When monoclinic Tl$_9$GaTi$_3$O$_{12}$ (No. 4) is calculated with r2SCAN, the rigidity modulus is 10 GPa and the Young modulus is 25 GPa.

When Ru2AlSi2 (P4/mmm) is calculated with r2SCAN, the formation energy is -0.67 eV per atom.

We ran r2SCAN on a neutral missing N atom in monoclinic Na$_5$Ca$_7$Co$_4$N$_{12}$ (No. 5) and found that its vacancy-induced Δμ$_{tot}$ is 0.25 μB.

When CdIn4As4Te (I-4) is calculated with r²SCAN+rVV10, the formation energy is -0.35 eV per atom.

When SrZnO2 (Pnma) is calculated with HSE06, the electron complexity factor (HSE06) is 1, the HSE06 electron effective mass along the lightest direction is 0.32 m₀, the effective mass m* of electrons along the axis of largest mass from the HSE06 hybrid functional is 0.39 m₀, the min[E$_{CB2}$(k) − E$_{CB1}$(k)] for k near the CBM (HSE06) is 1.37 eV, the assured Fermi surface complexity factor for electrons from HSE06 is 1 and the assured electron density-of-states effective mass (HSE06) is 0.35 m₀.

When ZnAl2P2S (P3m1) is calculated with HSE06 with spin-orbit coupling where it matters, averaged at 300 K, the HSE06 mean hole effective mass m$_h$* is 0.78 m₀.

When orthorhombic AcSBr (No. 61) is calculated with r²SCAN+rVV10, the K$_0$ is 40 GPa.

When MgV2O4(OH)4 (C2) is calculated with the RPA on parting layers (on PBEsol's orbitals, with r²SCAN+rVV10's spacing and relaxation), the exfoliation energy per unit area at the RPA level is 22.8 meV/Å².

When LiFeO2 (P63mc) (ion: Li, by: vacancy, directions: 1) is calculated with HSE06 (on a learned potential's structures, which DFT didn't relax again where its forces were small, with any size correction from that potential's own relaxations, and in HSE06's lattice), the activation energy for lithium migration by the vacancy mechanism along the most favourable path, calculated with HSE06 is 0.20 eV.

When monoclinic Ag$_2$Te$_3$O$_8$ (No. 14) is calculated with r2SCAN, the calculated band gap is 1.98 eV.

We ran r2SCAN on monoclinic Ba$_4$Tb$_8$Rh$_{14}$Ir$_9$ (No. 10) and found that its formation energy is -0.57 eV per atom.

We ran r2SCAN on tetragonal AlZr$_3$GeSiSe$_3$ (No. 115) and found that its rigidity modulus is 77 GPa and its Young modulus is 187 GPa.

We ran r²SCAN+rVV10 on rhombohedral Sr$_3$P$_2$H$_4$ (No. 166) and found that its V/N is 19.7 Å^3/atom.

When the (02-21) surface of KBe6I13 (R-3) is calculated with r²SCAN+rVV10, the CO adsorption energy E$_{ads}$ from the exchange-correlation functional used in this trial is -0.80 eV and the adsorbate bond length d(CO) is 1.127 Å.

We ran r²SCAN+rVV10 on tetragonal La$_5$SiTe$_4$ (No. 87) and found that its rigidity modulus is 31 GPa and its Young modulus is 79 GPa.

We ran HSEsol on CsPb26Se26F (R3m) and found that its density is 8.21 g/cc.

We ran r2SCAN on hexagonal YRu$_2$ (No. 194) and found that its rms Fermi velocity is 3.19 10⁵ m/s, its plasma frequency along the a axis is 3.71 eV, its plasma frequency ω$_p$ along b is 3.71 eV and its intraband plasma frequency for c-axis polarisation is 4.36 eV.

When MgBeS2 (I-42d) is calculated with r2SCAN, the V/N is 18.1 Å^3/atom.